Simulation summary

formula	system	method	remark	result
SiH3 adsorbed on bare Cu(111)	coverage 1.14 per nm², intact	rev-vdW-DF2	the same calculation in r2SCAN+rVV10 missed its lab check	adsorption energy (negative if bound) -2.22 eV
GaCl$_3$/C54-TiSi$_2$(001) adsorption system with a bare substrate	intact molecule, surface coverage 0.64 nm^-2	rev-vdW-DF2	not checked against measurements; the thin slab distorts; counts from the monomer, though the vapour can be largely dimers; the surface is metastable, as it has a lower form; at best metastable, as a reacted form is lower in r2SCAN+rVV10	adsorption energy (negative if bound) -3.25 eV
atomic H adsorbed on bare diamond(100), with symmetric dimers (2×1)	coverage 0.99 per nm²	rev-vdW-DF2//r2SCAN+rVV10	the same calculation in r2SCAN+rVV10 missed its lab check	adsorption energy (negative if bound) -3.91 eV; ΔE$_{ads}$ relative to ½ H$_2$(g) -1.48 eV
AlMe2(OiPr) adsorbed on fluorinated monoclinic ZrO2(-111), with 18.0 F per nm²	coverage 0.75 per nm², intact	ωB97M-V//r2SCAN+rVV10	not checked against measurements; counts from the monomer, though the vapour can be largely dimers; the surface is metastable, as it has a lower form; a bond of the surface opens	adsorption energy (negative if bound) -2.18 eV